Simulation summary

With r2SCAN, we obtain for Co4Be3B [P4/mmm] a plasma frequency of 5.81 eV, a rms Fermi velocity of 4.84 ×10⁵ m/s, a resistivity times mean free path of 7.53 ×10⁻¹⁶ Ω m², a lowest plasma frequency of 3.65 eV, a highest plasma frequency of 6.63 eV and a resistivity times mean free path along best axis of 5.71 ×10⁻¹⁶ Ω m².
With HSE06, we obtain for BaHAsO4·H2O [Pbca] a calculated least direct gap of 6.16 eV and a calculated band gap with spin-orbit coupling of 6.16 eV.
Calculations on Ca6PS4 [Cmcm] with r2SCAN yield a volume of 24.4 Å³ per atom.
Calculations on SrCaMgZn [F-43m] with r2SCAN yield a wavelength (dip in reflectance) of 690 nm and a reflectance (dip in reflectance) of 55 %.
With r2SCAN+rVV10, we obtain for Pr7BBr12 [R-3] a volume of 32.3 Å³ per atom.
With r2SCAN, we obtain for Mg4Cu2Zn [R-3m] a resistivity times mean free path along worst axis of 13.1 ×10⁻¹⁶ Ω m².
Calculations on SrAgVTe3 [P21/m] with r2SCAN+rVV10 yield an electrons per atom (filled shells, Te 5p) of 4.8 and a band centre from the Fermi level (filled shells, Te 5p) of -2.58 eV.
With r2SCAN, we obtain for HfAgIn2 [P4/mmm] a states at the Fermi level of 0.45 per eV per atom.
With r2SCAN, we obtain for RbKCO3 [C2/c] a mean Bader basin volume (Rb) of 25.3 Å³, a mean Bader basin volume (K) of 18.5 Å³, a mean Bader basin volume (C) of 3.5 Å³ and a mean Bader basin volume (O) of 17.0 Å³.
With r2SCAN, we obtain for NbIrAl2 [P4/mmm] a field gradient Vzz (Nb) of 6.72 ×10²¹ V/m², a field gradient's asymmetry (Nb) of 0.00, a quadrupole coupling size (Nb) of 52.0 MHz, a highest NQR line (Nb) of 8.66 MHz, a field gradient Vzz (Al) of -1.18 ×10²¹ V/m² and a field gradient's asymmetry (Al) of 0.00.
Calculations on Sc4Co3Rh [Pmmm] with r2SCAN yield a nearest neighbours (Sc–Co) of 2.71 Å and a nearest neighbours (Sc–Rh) of 2.74 Å.
Calculations on Mn2Ir [Pnma] with r2SCAN yield a states at the Fermi level of 0.65 per eV per atom.